Computed values

When Ca2YZn3 (P4/mmm) is calculated with PBEsol, the electron-phonon resistivity at 300 K is 29 uOhm cm.

We ran PBEsol on TiNb2CN2 (Cm) and found that its electron-phonon resistivity at 300 K is 38 uOhm cm.

When TaAl (Cmmm) is calculated with r²SCAN, the electron-phonon resistivity at 300 K is 9 uOhm cm. Measurements on TaAl (phase not stated) find a resistivity of 27 μΩ cm.

We ran r²SCAN on ZrGe (P63/mmc) and found that its electron-phonon resistivity at 300 K is 26 uOhm cm. In the lab, ZrGe (Pnma) shows a resistivity of 61.8 μΩ cm (298 K).

We ran r²SCAN on bcc Ba (-1.5% biaxial strain parallel to (001)) and found that its electron-phonon resistivity at 300 K is 25 uOhm cm. When unstrained Ba (bcc, Im-3m) is measured, the resistivity is 36 μΩ cm (273 K).

When TiIrPt (P63/mmc) is calculated with PBEsol, the electron-phonon resistivity at 300 K is 37 uOhm cm.

We ran PBEsol on SrRuRhAs2 (I-4m2) and found that its electron-phonon resistivity at 300 K is 45 uOhm cm.

When MgTiAuCu (F-43m) (on the lattice of MgTiAuAg) is calculated with PBEsol, the electron-phonon resistivity at 300 K is 47 uOhm cm.

When HfCuGa2 (P4/mmm) is calculated with PBEsol, the electron-phonon resistivity at 300 K is 15 uOhm cm.

We ran PBEsol on TaNiSi (F-43m) (at 10 gigapascals) and found that its electron-phonon resistivity at 300 K is 57 uOhm cm.

When NiAu3 (P4/mmm) is calculated with PBEsol, the electron-phonon resistivity at 300 K is 3 uOhm cm.

When ScRuZn2 (I4/mmm) (at the lattice parameters of YRuZn2) is calculated with r²SCAN, the electron-phonon resistivity at 300 K is 24 uOhm cm.

When CaAu4Ag2 (I4/mmm) is calculated with PBEsol, the electron-phonon resistivity at 300 K is 9 uOhm cm.

When BaRhAl2 (R-3m) is calculated with PBEsol, the electron-phonon resistivity at 300 K is 32 uOhm cm.

We ran PBEsol on WMoIrRu (Pmmm) and found that its electron-phonon resistivity at 300 K is 10 uOhm cm.

We ran r²SCAN on Ba2Sr2Pd (P4/mmm) and found that its electron-phonon resistivity at 300 K is 35 uOhm cm.